First-principles data

compound  symmetry  system  functional  remark  result
rutile TiO2  P42/mnm  Mo on Ti's site, charge +1, spin 1/2, about Cs symmetry, nucleus: Mo with 6 O at 1.79 to 2.09 Å, part of the defect and with the most spin  hybrid DFT (HSE06)  transition-metal guests' couplings missed their lab check; its structure isn't quite that of the measured centre; the orbital term is left out, and may be large  ⁹⁵Mo HFC tensor principal component closest to zero 35.0 MHz; middle-magnitude principal component of the molybdenum-95 hyperfine interaction 45.8 MHz; ⁹⁵Mo HFC tensor principal component (largest in magnitude) 143 MHz; core-polarisation component of the molybdenum-95 isotropic hyperfine interaction 18.5 MHz
HfZrO₄  Pc, monoclinic  fluorine-on-oxygen substitution adjacent to a titanium-on-hafnium substitution, polar orthorhombic phase, Hf and Zr in alternate (001) planes, charge +2, spin 1/2, on the O site with 1 Hf and 2 Zr at a mean 2.11 Å, about C1 symmetry, nucleus: Ti with 6 O at 1.88 to 2.11 Å and 1 F at 2.44 Å, part of the defect, 2.1 Å from the atom with the most spin  PBEsol on HSE06 geometries  -  ∫(ρ↑ − ρ↓) dV over the atom's Voronoi cell -0.025 electrons
AlN(0001), with three F for every four top Al atoms  -  surface Al atom (bonded to 3 N, and to O of the adsorbate; 1.8 Å below the adsorbate-free surface's top heavy atom; Al-N 1.88 to 1.89 Å, Al-adsorbate O 1.77 Å) beside intact adsorbed acetylacetone (enol), coverage 1.00 per nm²  r2SCAN ΔSCF on r2SCAN+rVV10 geometries  its lab check passed, but had no case like this; the slab has an unscreened polarization field; the slab's own field lowers the top's lines by roughly 0.55 eV against the substrate's; a bond of the surface opens  E_B(Al 2p3/2) − E_B(substrate Al 2p3/2) 0.00 eV; initial-state term of ΔE_B(Al 2p3/2) relative to the substrate line -0.21 eV
atomic H coadsorbed with 2.8 preadsorbed CH₂CHCH₂ per nm² on Rh(211)  -  lateral cell area: 1.07 nm²  rev-vdW-DF2  -  d_min(H–Rh), adsorbate H to surface Rh 1.84 Å
isolated Mn adatom on H-terminated 4H-SiC(0001) (one H per topmost Si)  -  allowing chemical reaction with the surface  HSE06+D3(BJ)//r2SCAN+rVV10  the same calculation in r2SCAN+rVV10 missed its lab check; it reacts with the surface, and a lower structure may well be missing  atomic binding energy to the surface, referenced to the atom in vacuum (positive if bound) 0.81 eV
α-cristobalite SiO2(101) with 4.9 single silanols per nm²  -  reaction O-Co(iPr-amd)* + H2O + H2O → O-Co(OH)* + HiPr-amd + H2O (co-reactant's ligand exchange; following O-H* + Co(iPr-amd)2 → O-Co(iPr-amd)* + HiPr-amd; the grafted Co is bonded to one O and one OH of the surface; iPr-amd = N,N'-diisopropylacetamidinato), 1.63 nm² cell  r2SCAN+rVV10  not checked against measurements; the reference surface isn't in its lowest form; the reference surface relaxed to a lower form  joint adsorption energy of the two molecules in the pre-reaction state, bound if negative -1.40 eV; energy of reaction between isolated reactants and isolated products 0.95 eV; energy of the adsorbed products relative to the separated reactants, before desorption -1.45 eV; total desorption energy for the two gaseous byproducts 2.40 eV
α-Al₂O₃  -  carbon-on-oxygen substitution adjacent to a gallium-on-aluminum substitution, charge +3, spin 1/2, about C1 symmetry, nucleus: O with 3 Al at 1.82 to 1.96 Å and 1 Ga at 1.91 Å, 2.69 Å from the atom with the most spin  hybrid DFT (HSE06)  -  ¹⁷O Fermi contact term -12.4 MHz; ¹⁷O anisotropic HFCC A_aniso (A∥ = A_iso + 2A_aniso) -6.44 MHz; ¹⁷O quadrupolar coupling constant C_Q 2.66 MHz; asymmetry parameter of the electric-field-gradient (EFG) tensor 0.85; ∫(ρ↑ − ρ↓) dV over the atom's Voronoi cell 0.035 electrons; PAW-sphere s spin population of the atom 0.002 electrons
isolated slab with 6 metal-atom layers built from bulk Fm-3m ZrO₂ in the (100) orientation  -  double-sided H₂O adsorption, 2 per side per 26 Å² cell  r2SCAN+rVV10  not checked against measurements; the film left that phase as it relaxed, and what it became depends on the search; sensitive to the arrangement of H  ⟨d_bond⟩ in cation layer 1 from the higher-E_vac face 2.197 Å; ⟨d_bond⟩ in cation layer 2 from the higher-E_vac face 2.139 Å; ⟨d_bond⟩ in cation layer 3 from the higher-E_vac face 2.169 Å; ⟨d_bond⟩ in cation layer 4 from the higher-E_vac face 2.172 Å; ⟨d_bond⟩ in cation layer 5 from the higher-E_vac face 2.136 Å; ⟨d_bond⟩ in cation layer 6 from the higher-E_vac face 2.199 Å